First-principles data

compound	case	theory	remark	result
clean 2×1-reconstructed Si(001) surface	band of the umbrella of SiH3 bonded to Ge (one mode per cell) at the reacting site after the step SiH4(g) → SiH3* + H* (at neighbouring atoms of two dimers in one row (bare Ge and bare Ge)), supercell cross-section 2.4 nm²	rev-vdW-DF2	not checked against measurements; the product may have lower forms	per-cell infrared absorption intensity for light polarized normal to the surface 140 km/mol
amorphous SiO2 with 4.1 OH/nm²	band of the O-H stretch of hydrogen-bonded OH bonded to Si (the 3rd highest in wavenumber of 3 such; one mode per cell) at the reacting site before the step O-H* + O-Hf(C5H5)(NMe2)2* → (O)2Hf(C5H5)(NMe2)* + HNMe2 (earlier: HfCp(NMe2)3 binds at O-H and loses NMe2 as HNMe2), supercell cross-section 1.5 nm²	GGA-PBEsol	not checked against measurements; one small patch, and a learned potential made the glass	per-cell infrared absorption intensity for light polarized normal to the surface 750 km/mol
β-Si3N4(0001) with 6.0 NH2 and 6.0 NH per nm²	band of the scissor of NH2 bonded to two Si (one mode per cell) at the reacting site after the step N-H* + MoCl5 → N-MoCl4* + HCl, 1.5 nm² cell	r2SCAN+rVV10	not checked against measurements; the product may have lower forms	per-cell infrared absorption intensity for light polarized normal to the surface 28 km/mol
surface-hydroxylated α-Al2O3(0001) with bridge-bonded OH at an areal density of 15.3 nm⁻²	band of the O-H stretch of OH bonded to two Al and Hf (one mode per cell) at the reacting site after the step O-H* + Hf(OMe)4 → O-Hf(OMe)3* + MeOH, supercell cross-section 1.4 nm²	GGA-PBEsol	not checked against measurements; the product may have lower forms; rough, from few k-points	infrared intensity per cell, sum of the two in-plane polarizations 87 km/mol